Calculated properties

Calculations on GaCo$_2$Ge$_2$ [P-3m1] with r2SCAN meta-GGA yield a bulk elastic modulus of 154 GPa.
With r2SCAN meta-GGA, we obtain for RbSb(SO4)F2 [Pna21] a bulk elastic modulus of 28 GPa.
With r2SCAN meta-GGA, we obtain for Ti6CuGa5 [Cmmm] a bulk elastic modulus of 125 GPa.
Calculations on AuYSrSe$_3$ [P2$_1$/m] with r2SCAN+rVV10 yield a bulk elastic modulus of 52 GPa.
Calculations on D019 Co$_3$Cr [P6$_3$/mmc] with r2SCAN meta-GGA yield a bulk elastic modulus of 168 GPa.
Calculations on AgTe [C2/m] with r2SCAN+rVV10 yield a bulk elastic modulus of 40 GPa.
Calculations on Sc6MgCo2 [Immm] with r2SCAN meta-GGA yield a bulk elastic modulus of 66 GPa.
Calculations on HfSc$_3$Ag$_3$Te$_8$ [R-3m] with r2SCAN+rVV10 yield a bulk elastic modulus of 51 GPa.
With r2SCAN meta-GGA, we obtain for Zr6CoSn2 [P-62m] a bulk elastic modulus of 116 GPa.
With r2SCAN meta-GGA, we obtain for Zn$_4$B$_2$S$_6$O$_{25}$ [P-3] a bulk elastic modulus of 67 GPa.
Calculations on PtRu$_3$Ti$_4$ [Pmmm] with r2SCAN meta-GGA yield a bulk elastic modulus of 222 GPa.
With r2SCAN+rVV10, we obtain for Y$_4$SbSe$_3$ [I4/mmm] a bulk elastic modulus of 80 GPa.